DFT results

[ωB97X-D3(BJ)] gaseous TaH2Cl3⁻, doublet, anion of: trichlorodihydridotantalum: largest ∠Cl–Ta–H = 121 °, H–Ta–H angle = 119 °